When the (201) surface of trihafnium tetranitride (Hf3N4) in C2/m, No. 12 (top layer N, then Hf, from the bulk band edges) is calculated with DFT-r2SCAN, the IP is 5.64 eV. When the (001) surface of BiGaO3 in Pcca (ending in half a plane of O over Ga, from the bulk band edges) is calculated with DFT-HSE06, the IP is 7.08 eV. We ran r2SCAN+rVV10 on a (010)-oriented patronite vanadium tetrasulphide surface in C2/c, No. 15 (top layer S, then 2 S, from the bulk band edges) and found that its IP is 5.05 eV. When a (010)-oriented C3H9AsN6O4 surface in P-1, No. 2 (top layer H, then N, from the bulk band edges) is calculated with r2SCAN+rVV10, the IP is 6.09 eV.